Computed values

DFT-r2SCAN predicts that a Ga atom (bonded to 4 O; 2.56 Å from the defect) at interstitial H (charge -1; as a hydroxyl; nearest metals Zn at 2.5 Å, Ga at 2.6 Å, Ga at 2.6 Å, Zn at 2.7 Å and In at 3.0 Å) in am-InGaZnO4 (remark: not checked against measurements; a learned potential made the glass; it may ionize in a larger cell; metals trap two of the electrons, and in HSE06 such forms are almost never as stable as charge +1; includes a lasting rearrangement of the glass; without the cell's charged background, about 0.2 eV higher per unit of positive charge; with the core hole its sign may differ) has an initial-state Ga 1s binding-energy shift (relative to its element's mean in the defect-free film) of 0.29 eV and an initial-state Ga 1s binding-energy shift (relative to the same atom without the defect) of 0.76 eV.